Computed values

1. hydroxylated anatase TiO2 (001) facet with 4.7 singly coordinated OH groups per nm², C atom (in C6H18N3Zr; bonded to 3 H and N; one of 6 alike) of the adsorbed product of the step O-H* + Zr(NMe2)4 → O-Zr(NMe2)3* + HNMe2, coverage 0.78 per nm²: HSE06 ΔSCF on r2SCAN+rVV10 geometries (remark: its lab check passed, but had no case like this; the real surface's full reconstruction is left out; the product may have lower forms) core-level C 1s binding energy (from the vacuum level of the adsorbate-free surface, calibrated to one measured line) 290.83 eV
2. clean TiN(100) surface, C atom (bonded to 2 H, and to N and Ti of the surface) of intact adsorbed CH2, coverage 0.86 per nm²: PBEsol ΔSCF on r2SCAN+rVV10 geometries (remark: its lab check passed, but had no case like this) core-level C 1s binding energy (from the Fermi level, calibrated to one measured line) 284.81 eV